Calculated properties

When the aqueous oxidation of the Si-Sn bond of SiH2(OH)-SnH3 (a cluster model of SiGeSn) by H2O2 (3 further explicit waters, etchant at 1 mol/L, multistep oxidation) is calculated with ωB97M-V/SMD//B3LYP-D4 (remark: this method missed its lab check), the relative electronic energy of TS1 (Si–O formation and 2 H transfers, separated reactants taken as zero) is 19.4 kJ/mol, the electronic energy of adduct IM1 with respect to the separated reactants is 17.0 kJ/mol, the Eel(TS2, 2 H transfers) − Eel(separated reactants) is 18.8 kJ/mol, the electronic energy of the adduct intermediate IM2 with respect to the separated reactants is -16.9 kJ/mol and the electronic energy of the third transition state relative to the separated reactants (Sn-O forms, Si-Sn breaks, O-O breaks and H transfer) is 21.6 kJ/mol.